## Au6CuAgSn6 (R3)
vdW-DF3-opt1 results
remark: doubtful: it includes the strain energy of another functional's geometry
energy relative to the composition-weighted average of Au$_{3}$AgSn$_{3}$ and Au$_{3}$CuSn$_{3}$ in their R-3 forms: -0.349 meV per atom